Calculated properties

MnAg6Br12 (space group R-3, No. 148)
functional: r²SCAN+U+rVV10
ρλ product along the least favorable axis: 122 ×10⁻¹⁶ Ω m²
spin polarisation of the current: -6 %

Ni6Zn5Si (space group Immm)
functional: DFT-r2SCAN
ρλ product along the least favorable axis: 15.8 ×10⁻¹⁶ Ω m²

InPd2Mg2Sc5 (space group P4/mbm, No. 127)
functional: DFT-r2SCAN
ρλ product along the least favorable axis: 32.4 ×10⁻¹⁶ Ω m²

Ga3PdSc4 (space group Pmm2, No. 25)
functional: DFT-r2SCAN
ρλ product along the least favorable axis: 52.4 ×10⁻¹⁶ Ω m²